Task: estimate the PBEsol result for the Sc_Co defect in fcc Co (sublattice concentration 1/27) (remark: doubtful).
Answer: total magnetization of the cell 39.78 Bohr magnetons

Task: estimate the HISS result for Bi5Se8 in F-43m.
Answer: calculated bandgap energy 0.0 eV

Task: estimate the rev-vdW-DF2 result for the W_Ta defect in BaTa2O6 in C2/m (sublattice concentration 1/12).
Answer: total magnetization of the cell 1 Bohr magnetons and maximum local spin moment 0.748 Bohr magnetons

Q: What does r2SCAN give for W4Cr5 in I4/mmm?
A: The V/N is 14 Å³/atom.

Q: What does PBEsol give for NbCrB8 in C2/m?
A: The polycrystalline longitudinal sound velocity is 10.90 km/s, the polycrystalline shear wave velocity is 6.820 km/s and the ΘD (elastic) is 1111 K.

Q: What does r2SCAN give for the neutral v_In defect (site 1 of 2) in TlIn4I5 in Immm (30-atom supercell)?
A: The average outward breathing displacement of the defect's nearest neighbours is 0.066 angstrom and the largest displacement magnitude among host-lattice atoms is 0.138 angstrom.

Task: estimate the HSE06 result for the neutral Ti_Mg defect in Li2MgTiO4 in I-4m2 (relative to the pure elements, supercell of 40 atoms) (remark: doubtful: it includes the strain energy of another functional's geometry).
Answer: energy of formation 0.0 eV

Q: What does PBEsol give for the Z-phase TaCrN (100) surface (film thickness 12.0 Å)?
A: The workfunction is 4.3 eV.